pucherite (BVO), (011) facet, outermost layer BiO (out of BiVO₂), subsurface O, VO (out of BiVO₂) and O by DFT (r2SCAN) => surface energy 0.57 J/m2
(101̄1) Mg₂ZnO₃ surface (P3̄m1), outermost layer half a plane of Zn, subsurface O by DFT (r2SCAN) => surface energy 1.53 J/m2